DFT results

1. monoclinic Ti4PAsBiSb (No. 10): r²SCAN lattice parameter a 6.484 Å, b 3.689 Å, lattice constant c 6.776 Å, mass density 6.782 g/cm³, average nearest-neighbour interatomic distance 2.547 Å, β angle of the conventional unit cell 108.4 degrees
2. rhombohedral tungsten ditelluride (WTe2) (No. 160), -1.5% (0001) biaxial strain: r²SCAN+rVV10 lattice parameter a 3.495 Å, lattice constant c 21.72 Å, mass density 9.518 g/cm³, average nearest-neighbour interatomic distance 2.717 Å, shortest W nearest-neighbour distance 2.717 Å, longest W–X distance (X = first-shell neighbor) 2.718 Å; vs experiment: unstrained WTe2 (orthorhombic, Pmn21): density = 9.43 g/cm³ (298 K)
3. triclinic LiS8 (No. 2), at 6 GPa: rVV10 lattice parameter a 4.925 Å, b 6.178 Å, lattice constant c 5.975 Å, mass density 2.639 g/cm³, average nearest-neighbour interatomic distance 1.967 Å, shortest S nearest-neighbour distance 1.908 Å
4. monoclinic Li2InAlSe2S2 (No. 5): HSE06 lattice parameter a 12.97 Å, b 5.556 Å, lattice constant c 5.540 Å, mass density 3.462 g/cm³, average nearest-neighbour interatomic distance 2.367 Å, β angle of the conventional unit cell 114.8 degrees
5. monoclinic Ag2HgGeS2Te2 (No. 5): PBEsol lattice parameter a 13.16 Å, b 5.923 Å, lattice constant c 5.958 Å, mass density 6.392 g/cm³, average nearest-neighbour interatomic distance 2.450 Å, β angle of the conventional unit cell 115.2 degrees
6. rhombohedral SiH (No. 166): r²SCAN+D3(BJ) lattice parameter a 3.865 Å, lattice constant c 14.60 Å, mass density 1.534 g/cm³, average nearest-neighbour interatomic distance 1.487 Å
7. tetragonal MgHf2In3 (No. 123): r²SCAN lattice parameter a 3.126 Å, lattice constant c 13.32 Å, mass density 9.256 g/cm³, average nearest-neighbour interatomic distance 3.112 Å, average distance from Hf to its 12 nearest neighbors 3.120 Å
8. orthorhombic indium phosphate (InPO4) (No. 65): r²SCAN lattice parameter a 6.249 Å, b 6.658 Å, lattice constant c 2.871 Å, mass density 5.832 g/cm³, average nearest-neighbour interatomic distance 1.768 Å, average distance from P to its 6 nearest neighbors 1.761 Å; vs experiment: InPO4 (Cmcm): density = 4.9 g/cm³
9. Al2BP3 (P3m1), -1% biaxial strain in the (0001) plane: r²SCAN lattice parameter a 3.617 Å, lattice constant c 9.162 Å, mass density 2.523 g/cm³, average nearest-neighbour interatomic distance 2.163 Å, shortest B nearest-neighbour distance 1.972 Å, longest B–X distance (X = first-shell neighbor) 2.178 Å
10. tetragonal ScAgTe2 (No. 113): r²SCAN lattice parameter a 6.933 Å, lattice constant c 4.480 Å, mass density 6.293 g/cm³, average nearest-neighbour interatomic distance 2.846 Å
11. rhombohedral ordered Sn0.25Ge0.625Si0.125 (No. 160): PBEsol lattice parameter a 4.117 Å, lattice constant c 41.28 Å, mass density 5.168 g/cm³, average nearest-neighbour interatomic distance 2.511 Å
12. BaCaAu4Si4 (Cmmm): r²SCAN lattice parameter a 6.280 Å, b 10.11 Å, lattice constant c 6.331 Å, mass density 8.901 g/cm³, average nearest-neighbour interatomic distance 2.651 Å